Computed values

r2SCAN predicts that CaLaSn in P4/nmm has an average interband ε₂ between 800 and 2500 nm of 12.

r2SCAN predicts that WRuRhIr in Pmmm has an average interband ε₂ between 800 and 2500 nm of 53.

r2SCAN predicts that Pd4Au5Bi in C2/m has an average interband ε₂ between 800 and 2500 nm of 53.

r2SCAN gives V2GaSn2 in Cmce an average interband ε₂ between 800 and 2500 nm of 34.

r2SCAN gives Sc2PdCuGa4 in Amm2 an average interband ε₂ between 800 and 2500 nm of 33.

r2SCAN predicts that HoRu2Si2 in I4/mmm has an average interband ε₂ between 800 and 2500 nm of 23.

r2SCAN gives Hf5Sn3Ge in P63/mcm an average interband ε₂ between 800 and 2500 nm of 25.

r2SCAN gives Mg5Au6Zn in Immm an average interband ε₂ between 800 and 2500 nm of 27.

r2SCAN predicts that FeNi6Cu in P4/mmm has an average interband ε₂ between 800 and 2500 nm of 40.

r2SCAN gives Np2N in P-3m1 an average interband ε₂ between 800 and 2500 nm of 37.

r2SCAN gives Y2Rh3Cu in R-3m an average interband ε₂ between 800 and 2500 nm of 47.

r2SCAN gives TaRh6Be5 in Immm an average interband ε₂ between 800 and 2500 nm of 36.